Calculated properties

When rhombohedral NbB<sub>3</sub> (R-3m, #166) is calculated with DFT-PBEsol, the density of states N(E) averaged over approximately E<sub>F</sub> ± 0.2 eV is 0.417 states/eV per atom, the Voigt–Reuss–Hill shear modulus is 191.1 GPa, the E<sub>Hill</sub> is 455.9 GPa, the C<sub>11</sub> is 532.9 GPa, the C<sub>12</sub> is 113.7 GPa and the C<sub>13</sub> is 135.7 GPa.

When trigonal TaNi<sub>2</sub>P<sub>2</sub> (P-3m1, #164) is calculated with DFT-HSE06, the density of states N(E) averaged over approximately E<sub>F</sub> ± 0.2 eV is 0.362 states/eV per atom.

When YCdCu (I4mm) is calculated with HSE12s, the density of states N(E) averaged over approximately E<sub>F</sub> ± 0.2 eV is 0.533 states/eV per atom and the ⟨v<sub>F</sub>⟩ is 5.933 10⁵ m/s.

We ran DFT-HSE06 on tetragonal FePdP (P4/nmm, #129) and found that its density of states N(E) averaged over approximately E<sub>F</sub> ± 0.2 eV is 0.358 states/eV per atom, its spin polarization near E<sub>F</sub> is -19.82 % and its maximum local spin moment is 2.469 μB.

When tetragonal HfNi<sub>2</sub>Si<sub>2</sub> (I4/mmm, #139) is calculated with LDA (VWN), the density of states N(E) averaged over approximately E<sub>F</sub> ± 0.2 eV is 0.524 states/eV per atom.

When tetragonal Fe<sub>3</sub>Co<sub>4</sub>Ge (P4/mmm, #123) (pressurized to 4 GPa) is calculated with rev-vdW-DF2, the density of states N(E) averaged over approximately E<sub>F</sub> ± 0.2 eV is 0.852 states/eV per atom, the spin polarization near E<sub>F</sub> is -56.78 % and the maximum local spin moment is 2.758 μB.

When cubic HfTaF<sub>6</sub> (Fm-3m, #225) is calculated with DFT-HSE06 (remark: doubtful: a missing or small moment may come from starting with too little spin, or none), the density of states N(E) averaged over approximately E<sub>F</sub> ± 0.2 eV is 0.939 states/eV per atom.

When tetragonal BaSrZn<sub>2</sub> (P4/mmm, #123) is calculated with DFT-HSE06, the density of states N(E) averaged over approximately E<sub>F</sub> ± 0.2 eV is 0.645 states/eV per atom and the ⟨v<sub>F</sub>⟩ is 5.336 10⁵ m/s.